## MgZn₂O₃ (010) in Imm2, no. 44, 14.7 Å film
PBE results
γ_surf: 0.91 J m⁻²

## MgCdZnO3 in P3m1, neutral Zn vacancy, 24-atom cell, from the pure elements
PBEsol results
E_f: 5.04 eV

## KIF₄ in Fmmm, no. 69, selenium-for-iodine substitution (Se_{I}), 1 in 4
r2SCAN results
ΔE_sub: 0.25 eV

## CoPtSi₂ (001) in P2₁, no. 4, 9.4 Å film
PBEsol results
γ_surf: 1.42 J m⁻²